{"formula": "gas-phase dissociative electron attachment e⁻ + SiCpF → SiF + Cp⁻", "xc": "CCSD(T)//ωB97X-D3(BJ)", "remark": "not checked against measurements", "reaction threshold energy from thermochemistry at 0 K [eV]": 1.45}
{"formula": "gas-phase dissociative ionization e⁻ + SiH(NMe2)3 → SiH(NMe2)2⁺ + NMe2 + 2 e⁻", "xc": "r2SCAN-D4//ωB97X-D3(BJ)", "remark": "not checked against measurements", "reaction threshold energy from thermochemistry at 0 K [eV]": 9.28}
{"formula": "gas-phase dissociative electron attachment e⁻ + RhMe(CO) → Rh(CO)⁻ + CH3", "xc": "ωB97M-V//ωB97X-D3(BJ)", "remark": "not checked against measurements", "reaction threshold energy from thermochemistry at 0 K [eV]": 1.27}
{"formula": "the gas-phase ion-pair formation e⁻ + Ru(chd)(CO) → Ru(chd)⁻ + CO⁺ + e⁻", "case": "chd: 1,3-cyclohexadiene", "xc": "r2SCAN-D4//ωB97X-D3(BJ)", "remark": "not checked against measurements", "reaction threshold energy from thermochemistry at 0 K [eV]": 16.02}